DFT results

## ZrTiCoGe (Pmc2_1)
PET-OMat-S (machine-learned potential) results
remark: doubtful: the cell and its end members may not have kept one structure
energy of mixing from Zr2CoGe and Ti2CoGe in the Pmc21 structure: 21.08 meV/atom